Computed values

gallium nitride GaN, Li(Ga)-Mn(Ga) pair, charge -2, spin 2, about Cs symmetry, nucleus: Li with 4 N at 2.02 to 2.16 Å, part of the defect, 3.07 Å from the atom with the most spin / HSE / isotropic HFCC of ⁷Li: 0.08 MHz / lithium-7 axial hyperfine parameter (A∥ − a_iso)/2: 1.03 MHz / ⁷Li quadrupolar coupling constant C_Q: -0.10 MHz / net spin within the atom's Voronoi cell: -0.002 electrons